compound  case  theory  remark  thermodynamic charge-state transition energy (-1/-2) from the top of the germanium valence band [eV]
O_i in the interfacial region of GeO$_2$ on Ge(001)  1.2 Å into the Ge from interface 1, bonded to 2 Ge at charge 0, bonded to 2 Ge at charge -2  HISS  one site in one model; a metastable level in HSE06; its rebonding leaves an atom further out short of a bond; not converged with the cell's size; its depth differs with its charge; the same calculation in HSE06 missed its lab check  0.78